DFT results

Task: estimate the r2SCAN+rVV10 result for Bi2Te3 (R-3m).
Answer: average electron effective mass 0.12 m_0
In experiments on it, the electron mass is 0.58 m_e (tetradymite, density-of-states).